Within PBE0-D3(BJ)//ωB97X-D3(BJ), the gas-phase dissociation Hdmae → NMe2 + CH2CH2OH (parent molecule: 2-dimethylaminoethanol) (remark: not checked against measurements) is found to have a bond dissociation energy at 0 K of 3.24 eV.

the gas-phase dissociation GaMe(tBu) → GaMe + tBu was studied in CCSD(T)//ωB97X-D3(BJ) (remark: not checked against measurements), where its bond dissociation energy at 0 K equals 1.00 eV.

the unimolecular gas-phase decomposition of V(NH$_2$)$_4$ to V(NH$_2$)$_3$ + NH$_2$ was studied in ωB97M-V//ωB97X-D3(BJ) (remark: not checked against measurements), where its bond dissociation energy at 0 K equals 3.16 eV.

the gas-phase dissociation BEt2 → BEt + C2H5 was studied in B2GP-PLYP-D3(BJ)//ωB97X-D3(BJ) (remark: not checked against measurements), where its bond dissociation energy at 0 K equals 3.11 eV.

the gas-phase dissociation styrene → Ph + C2H3 was studied in PBE0-D3(BJ)//ωB97X-D3(BJ) (remark: not checked against measurements), where its bond dissociation energy at 0 K equals 4.85 eV.

the gas-phase dissociation AlMe3(PMe3) → AlMe3 + PMe3 was studied in ωB97M-V//ωB97X-D3(BJ) (remark: not checked against measurements), where its bond dissociation energy at 0 K equals 0.86 eV.

Within ωB97M-V//ωB97X-D3(BJ), the dissociation of GeH$_2$(CO) into GeH(CO) and H in the gas phase (remark: not checked against measurements) is found to have a bond dissociation energy at 0 K of 2.74 eV.

Within PBE0-D3(BJ)//ωB97X-D3(BJ), the gas-phase dissociation tBuNHNH2 → NHtBu + NH2 (parent molecule: tert-butylhydrazine) (remark: not checked against measurements) is found to have a bond dissociation energy at 0 K of 2.63 eV.

Within PBE0-D3(BJ)//ωB97X-D3(BJ), the dissociation of CH$_2$FCHF into C$_2$H$_3$F and F in the gas phase (parent molecule: 1,2-difluoroethyl radical) (remark: not checked against measurements) is found to have a bond dissociation energy at 0 K of 2.09 eV.

the gas-phase dissociation SbH2(vinyl) → SbH(vinyl) + H was studied in B2GP-PLYP-D3(BJ)//ωB97X-D3(BJ) (remark: not checked against measurements), where its bond dissociation energy at 0 K equals 2.65 eV.

the dissociation of TaHF into TaF and H in the gas phase was studied in PBE0-D3(BJ)//ωB97X-D3(BJ) (remark: not checked against measurements; a ground state's spin is unsure), where its bond dissociation energy at 0 K equals 2.92 eV.

Within B2GP-PLYP-D3(BJ)//ωB97X-D3(BJ), the gas-phase dissociation TaF5(PMe3) → TaF4(PMe3) + F (remark: not checked against measurements) is found to have a bond dissociation energy at 0 K of 6.27 eV.

the dissociation of IrO$_4$ into IrO$_3$ and O in the gas phase was studied in B2GP-PLYP-D3(BJ)//ωB97X-D3(BJ) (remark: not checked against measurements; the double hybrid and the other functionals disagree; spin-contaminated), where its bond dissociation energy at 0 K equals 3.77 eV.

the gas-phase dissociation AlCl(OH)2 → AlCl(OH) + OH was studied in B2GP-PLYP-D3(BJ)//ωB97X-D3(BJ) (remark: not checked against measurements), where its bond dissociation energy at 0 K equals 5.44 eV.

the unimolecular gas-phase decomposition of Fe(C$_4$H$_6$)(CO)$_3$ to Fe(C$_4$H$_6$)(CO)$_2$ + CO (ligand: butadiene) was studied in r2SCAN-D4//ωB97X-D3(BJ) (remark: not checked against measurements; the double hybrid and the other functionals disagree; a ground state's spin is unsure), where its bond dissociation energy at 0 K equals 2.21 eV.

the gas-phase dissociation SnCl3(NEtMe) → SnCl3 + NEtMe was studied in PBE0-D3(BJ)//ωB97X-D3(BJ) (remark: not checked against measurements), where its bond dissociation energy at 0 K equals 2.34 eV.

the unimolecular gas-phase decomposition of NiCl$_2$(C$_2$H$_4$) to NiCl$_2$ + C$_2$H$_4$ was studied in r2SCAN-D4//ωB97X-D3(BJ) (remark: not checked against measurements), where its bond dissociation energy at 0 K equals 0.66 eV.

the dissociation of BOBr into BO and Br in the gas phase was studied in CCSD(T)//ωB97X-D3(BJ) (remark: not checked against measurements), where its bond dissociation energy at 0 K equals 4.31 eV.

the gas-phase dissociation ZrCl4(SMe2) → ZrCl4 + Me2S was studied in PBE0-D3(BJ)//ωB97X-D3(BJ) (remark: not checked against measurements), where its bond dissociation energy at 0 K equals 0.80 eV.

the gas-phase dissociation Bi(vinyl)2 → Bi(vinyl) + C2H3 was studied in B2GP-PLYP-D3(BJ)//ωB97X-D3(BJ) (remark: not checked against measurements), where its bond dissociation energy at 0 K equals 2.20 eV.

Within ωB97M-V//ωB97X-D3(BJ), the gas-phase dissociation MoCp(OH) → Mo(OH) + Cp (remark: not checked against measurements) is found to have a bond dissociation energy at 0 K of 4.10 eV.

the dissociation of CF$_3$CHFCHF$_2$ into CHF$_2$CHCF$_3$ and F in the gas phase (parent molecule: 1,1,1,2,3,3-hexafluoropropane) was studied in PBE0-D3(BJ)//ωB97X-D3(BJ) (remark: not checked against measurements), where its bond dissociation energy at 0 K equals 4.52 eV.

Within CCSD(T)//ωB97X-D3(BJ), the gas-phase reaction (CuF)2 → 2 CuF (remark: not checked against measurements) is found to have a bond dissociation energy at 0 K of 1.97 eV.

the gas-phase dissociation RhCp(CO)(CNMe) → RhCp(CO) + CNMe (CNMe: methyl isocyanide) was studied in ωB97M-V//ωB97X-D3(BJ) (remark: not checked against measurements; a ground state's spin is unsure), where its bond dissociation energy at 0 K equals 2.20 eV.